Compound  Symmetry  Theory  Result
monoclinic CeAg₂Cl₈  C2/c, No. 15  r2SCAN+rVV10  chlorine 3p band centre (filled states only, valence band top at zero) -2.78 eV
rhombohedral Rb₃TaTeSe₃  R3m, No. 160  r2SCAN+rVV10  tellurium 5p band centre (filled states only, valence band top at zero) -0.96 eV; 4p orbital population per Se atom (occupied states) 4.8; selenium 4p band centre (filled states only, valence band top at zero) -1.38 eV
monoclinic BaAlBrCl₄  C2/m, No. 12  r2SCAN+rVV10  chlorine 3p band centre (filled states only, valence band top at zero) -2.79 eV
trigonal BaSrPbCl₆  P-31c, No. 163  r2SCAN+rVV10  chlorine 3p band centre (filled states only, valence band top at zero) -1.48 eV
monoclinic RbPbZnBr₅  C2/c, No. 15  r2SCAN+rVV10  zinc 3d band centre (filled states only, valence band top at zero) -5.96 eV; 4p orbital population per Br atom (occupied states) 5.6; bromine 4p band centre (filled states only, valence band top at zero) -1.75 eV
CaYAgTe3  P21/m  r2SCAN+rVV10  tellurium 5p band centre (filled states only, valence band top at zero) -2.35 eV
NaSn2VCl8  P2/m  r2SCAN+U+rVV10  chlorine 3p band centre (filled states only, valence band top at zero) -2.78 eV
NiGa2S4  C2  r2SCAN  sulfur 3p band centre (filled states only, valence band top at zero) -3.10 eV